DFT results

With DFT-HSE06, we obtain for the gallium–vacancy complex ($\mathrm{Ga_{Al}}$–$\mathrm{V_{N}}$) in 2H-AlN (charge 0, spin 1/2, about C1 symmetry, nucleus: N with 3 Al at 1.86 to 1.87 Å and 1 Ga at 1.99 Å, 1.99 Å from the atom with the most spin) an isotropic ¹⁴N hyperfine coupling a of 25.3 MHz, an axial ¹⁴N hyperfine coupling b (A∥ = a + 2b) of 3.11 MHz, a quadrupole coupling eQVzz/h of ¹⁴N of 0.90 MHz, a field-gradient asymmetry η of 0.15, a net spin on the atom (in its Voronoi cell) of 0.067 electrons and a net s spin on the atom (in its PAW sphere) of 0.009 electrons.